monoclinic Sc₅PSe₅ (C2/m) by hybrid DFT (HSE06) -> calculated bandgap 0.00 eV
rhombohedral Mg₅Ni₃O₈ (R-3m) by hybrid DFT (HSE06) -> calculated bandgap 5.24 eV
monoclinic Ba₂B₂O₅ (P2₁/c) by hybrid DFT (HSE06) -> calculated bandgap 5.51 eV
Na2Ni(C5O5)2·6H2O (P-1) by hybrid DFT (HSE06) -> calculated bandgap 2.68 eV
tetragonal CaInBi₂ (P4/mmm) by r2SCAN+rVV10 -> calculated bandgap 0.00 eV
Tl3Mn2VTe6 (C2/m) by hybrid DFT (HSE06) -> calculated bandgap 0.00 eV
monoclinic CrAt₂ (C2/m) by hybrid DFT (HSE06) -> calculated bandgap 1.93 eV
HfZrO4 (P21/c) by hybrid DFT (HSE06) -> calculated bandgap 5.37 eV
orthorhombic AgTeO₄ (Pca2₁) by hybrid DFT (HSE06) -> calculated bandgap 1.66 eV
Cs3Mg2CdF9 (P-3m1) by hybrid DFT (HSE06) -> calculated bandgap 7.40 eV
Rb3HI2 (P-3m1) by hybrid DFT (HSE06) -> calculated bandgap 4.31 eV
rhombohedral V₃MoO₆ (R3) by GW (G0W0 from HSE06) -> calculated bandgap 2.07 eV
monoclinic ZrTa₈Nb₂ (C2/m) by DFT (r2SCAN) -> calculated bandgap 0.00 eV
tetragonal MgCdZn₂O₄ (I-42m) by hybrid DFT (HSE06) -> calculated bandgap 2.48 eV
rhombohedral Ca₂MnI₆ (R-3) by hybrid DFT (HSE06) -> calculated bandgap 4.21 eV
Zr3Mn2Au (P4/mmm) by DFT (r2SCAN) -> calculated bandgap 0.00 eV
monoclinic KZrF₅·H₂O (P2₁/c) by DFT (r2SCAN) -> calculated bandgap 6.79 eV
tetragonal CaGa₂SiN₄ (I-42m) by hybrid DFT (HSE06) -> calculated bandgap 3.11 eV
monoclinic Na₅P₃O₁₀ (C2/c) by hybrid DFT (HSE06) -> calculated bandgap 6.57 eV
orthorhombic Tl₂AgCaBr₅ (Cmc2₁) by hybrid DFT (HSE06) -> calculated bandgap 3.58 eV
cubic MoMnFeAl (F-43m) by DFT (r2SCAN) -> calculated bandgap 0.00 eV
hexagonal Pd₂SnSb (P-6m2) by DFT (r2SCAN) -> calculated bandgap 0.00 eV
tetragonal SrCu₉Al₄ (I4/mcm) by DFT (r2SCAN) -> calculated bandgap 0.00 eV
Sr5Cd4In (P4/mmm) by DFT (r2SCAN) -> calculated bandgap 0.00 eV